Task: estimate the DFT-r2SCAN result for a CuInP2S6-type monolayer of CuInP2Se6 (at +1% biaxial strain, in a form with the mobile ion in the middle plane, moved towards the other metal, on the polar form's lattice) (remark: not checked against measurements).
Answer: relative energy with respect to the polar structure 137.52 meV per 10-atom cell